{"compound": "BiTeS4", "space_group": "P1", "method": "r²SCAN+rVV10", "energy of formation [eV per atom]": -0.13}
{"compound": "cubic Laves phase Fe2Y", "method": "r²SCAN", "volume [Å³ per atom]": 16.6}
{"compound": "Zn2CuO3", "space_group": "Imm2", "method": "r²SCAN", "largest atomic moment [μB]": 0.64, "magnetisation [T]": 0.00, "lead of parallel spins over the best other order [meV per magnetic atom]": -18}
{"compound": "Ba2CrRuO6", "space_group": "P-3m1", "method": "r²SCAN", "net moment [μB per atom]": 0.00}
{"compound": "Li2MgZnP2", "space_group": "P-4m2", "method": "LAK", "density [g/cm³]": 2.71, "energy above competing phases [meV/atom]": 13}
{"compound": "Cu3HfO5", "space_group": "Cm", "method": "r²SCAN", "net moment [μB per atom]": 0.00}
{"compound": "Sc3SrAs3", "space_group": "Cmcm", "method": "r²SCAN", "density [g/cm³]": 4.51, "energy above competing phases [meV/atom]": 161, "cohesive energy [eV/atom]": 4.47, "states at Fermi level [per eV per atom]": 0.60}
{"compound": "Cu2SrF6", "space_group": "P21/c", "method": "r²SCAN", "computed band gap [eV]": 1.73}
{"compound": "indium(III) sulfide (In2S3)", "space_group": "Immm", "method": "r²SCAN+rVV10", "net moment [μB per atom]": 0.00}
{"compound": "CsMoN2", "space_group": "Fd-3m", "method": "r²SCAN", "volume [Å³ per atom]": 20.5}
{"compound": "Al3Fe2Th", "space_group": "Cmmm", "method": "r²SCAN", "computed band gap [eV]": 0.00}
{"compound": "Co3V5Y", "space_group": "Pmma", "method": "r²SCAN", "energy of formation [eV per atom]": -0.08}
{"compound": "YSrO2", "space_group": "P21/m", "method": "r²SCAN", "density [g/cm³]": 4.62, "energy above competing phases [meV/atom]": 63, "cohesive energy [eV/atom]": 6.01, "states at Fermi level [per eV per atom]": 0.08}
{"compound": "monoclinic CoSb2", "space_group": "P21/c", "method": "r²SCAN+rVV10", "volume [Å³ per atom]": 19.8}
{"compound": "CuLaO3", "space_group": "R-3c", "method": "r²SCAN+U", "largest altermagnetic splitting [eV]": 0.17, "mean altermagnetic splitting [eV]": 0.031, "lead of the best altermagnetic order over the best other [meV per magnetic atom]": 130.1}
{"compound": "Cu4Na3O8", "space_group": "C2/m", "method": "r²SCAN", "energy of formation [eV per atom]": -0.96}
{"compound": "aluminium sulfide (Al2S3)", "space_group": "R-3c", "method": "a learned potential, on a structure that the potential relaxed and DFT didn't", "volume by a learned potential, on a structure that it relaxed and DFT didn't [Å³ per atom]": 16.93, "formation energy by a learned potential, on a structure that it relaxed and DFT didn't [eV per atom]": -1.293, "energy above rivals by a learned potential, on a structure that it relaxed and DFT didn't [meV per atom]": 29, "lab value": "Al2S3 (P61): formation enthalpy -172.9 kcal/mol, or -1.5 eV/atom (298 K, combustion microbomb calorimetry)"}
{"compound": "BeFe3Zr3Si2", "space_group": "P-62m", "method": "r²SCAN", "remark": "the magnetic order is undecided", "net moment [μB per atom]": 0.71}
{"compound": "AlB3C3", "space_group": "R-3c", "method": "diffusion Monte Carlo on cohesion (with LDA's fixed nodes, against r²SCAN)", "correction by diffusion Monte Carlo to the cohesive energy [eV per atom]": -0.10}
{"compound": "CoFe3Hf2", "space_group": "P63/mmc", "method": "revTPSS", "volume [Å³ per atom]": 13.6}
{"compound": "Li3N", "space_group": "P6/mmm", "method": "HSE", "computed least direct gap [eV]": 2.22}
{"compound": "Ti4O3N2", "space_group": "Pmmm", "method": "r²SCAN", "density [g/cm³]": 4.93, "energy above competing phases [meV/atom]": 14, "cohesive energy [eV/atom]": 6.70, "states at Fermi level [per eV per atom]": 0.39}
{"compound": "Sc5Sb3Te12", "space_group": "C2/m", "system": "spin-unpolarized", "method": "r²SCAN+rVV10", "computed least direct gap [eV]": 0.71}
{"compound": "BeSrRb2H6", "space_group": "P21/m", "method": "r²SCAN", "energy of formation [eV per atom]": -0.38}